Simulation summary

According to r2SCAN meta-GGA, PtZn<sub>2</sub>Ga [P6<sub>3</sub>/mmc, No. 194] has a minimum platinum–gallium bond distance d<sub>min</sub> of 2.45 Å and a minimum platinum–zinc bond distance d<sub>min</sub> of 2.61 Å.